Calculated properties

compound & symmetry & system & functional & remark & result \\
\hline
cyclo-CH$_{2}$CH$_{2}$CHCHCH_ads at the Rh(100) surface & - & - & r2SCAN+rVV10//rev-vdW-DF2 & the same calculation in rev-vdW-DF2 missed its lab check & formation energy (against CH4(g) and H2(g)) 3.69 eV \\
4H-SiC & P6$_{3}$mc & defect pair of F at an interstitial site and a vanadium dopant on a Si site, 4H phase, q = 0, Si lattice site with 4 Si–C distances of 1.89–1.90 Å & DFT (r2SCAN) & - & Bader charge of C (mean over 3 atoms 1.9 Å from the defect's centre) -2.30 e; Bader charge of Si (mean over 2 atoms 2.4 Å from the defect's centre) 2.76 e; Bader charge of Si (mean over 2 atoms 2.7 Å from the defect's centre) 2.71 e; Bader charge of C (mean over 3 atoms 2.9 Å from the defect's centre, the lower in value of 2 sorts there) -2.66 e; Bader charge of C (one atom 2.9 Å from the defect's centre, the higher in value of 2 sorts there) -2.43 e; Bader charge of Si (one atom 3.5 Å from the defect's centre) 2.71 e \\
Zn_1 on clean MgO(100) & - & - & rev-vdW-DF2 & the same calculation in r2SCAN+rVV10 missed its lab check on metal adatoms & adsorption energy from the free atom (negative if bound) -0.164 eV \\
amorphous Ga$_{2}$O$_{3}$ & - & Ga atom (bonded to 5 O; 3.43 Å from the defect) at interstitial H (charge -1; as H on metal; nearest metals Ga at 1.6 Å, Ga at 1.8 Å, Ga at 2.8 Å, Ga at 2.9 Å and Ga at 3.0 Å) & DFT (r2SCAN) & such values missed their lab check; a learned potential made the glass; usually not the lowest form at this charge & quadrupole coupling C_Q of ⁷¹Ga -15.4 MHz; field-gradient asymmetry η 0.71 \\
alpha-Al$_{2}$O$_{3}$ & R$\bar{3}$c & defect pair of a Mg dopant on an Al site and a Ga dopant on an Al site, +1 charge state, S = 1, near-C1 symmetry & DD-PBE0 on HSE06 geometries & - & net spin on all the Al atoms -0.04 electrons; net spin on all the Ga atoms 0.00 electrons; net spin on all the Mg atoms 0.01 electrons; net spin on all the O atoms 2.04 electrons \\
intermediate of the gas-phase ligand exchange Ti(N(CH3)2)2Cl2 + BH3 → TiH(N(CH3)2)Cl2 + BH2N(CH3)2 & - & singlet state, after bond formation but before bond cleavage & PBE0-D3(BJ)//ωB97X-D3(BJ) & not checked against measurements & enthalpy at 298 K relative to the separated reactants -177.0 kJ/mol \\
HfZrO4 & Pc & N on O's site next to Ti on Hf's site, polar orthorhombic phase, Hf and Zr in alternate (001) planes, charge 0, spin 1/2, on the O site with 2 Hf and 1 Zr at a mean 2.11 Å, about C1 symmetry, nucleus: Hf with 6 O at 2.03 to 2.27 Å and 1 N at 2.26 Å, 2.26 Å from the atom with the most spin & hybrid DFT (HSE06) & this charge is never the stable one & net spin on the atom (in its Voronoi cell) -0.006 electrons; net d spin on the atom (in its PAW sphere) -0.008 electrons \\
amorphous InGaZnO4 of low density (5.24 g/cm³) & - & O atom (neighbours Ga at 1.78 Å (which has 4 O), Ga at 1.89 Å (4 O), Zn at 1.93 Å (4 O); 3.51 Å from the defect) at an O vacancy with one H 4.2 Å away (charge -1; as H on metal; the missing O was bonded to 2 In and 1 Zn; the metals nearest to the vacant site are In at 1.6 Å, In at 1.8 Å, Zn at 2.2 Å, Zn at 2.6 Å and In at 3.4 Å) & LAK ΔSCF on r2SCAN geometries & not checked against measurements; a learned potential made the glass; metals trap two of the electrons, and in HSE06 such forms are almost never as stable as charge +1; without the cell's charged background, about 0.2 eV higher per unit of positive charge & core-level O 1s binding-energy shift (relative to its element's mean in the defect-free film) -0.09 eV \\